| compound | symmetry | case | method | hydrogen interstitial migration energy along the most favorable pathway (machine-learning potential) [eV] |
|---|---|---|---|---|
| B2Mg3O8Ti | Pmc2_1 | ion: H, by: interstitial, directions: 1 | a learned potential (on structures that it relaxed and DFT didn't) | 0.13 |